Calculated properties

r²SCAN run on CaZr(PO4)2 (Pnma) finished: effective mass of electrons = 11.00 m₀
r²SCAN run on CuAlCl4 (P-42c) finished: effective mass of electrons = 0.43 m₀
r²SCAN+rVV10 run on CsAlP2Se3S4 (C2) finished: effective mass of electrons = 1.20 m₀
r²SCAN run on CaMgSi (calcium magnesium silicide) (P-62m, hexagonal) finished: effective mass of electrons = 0.18 m₀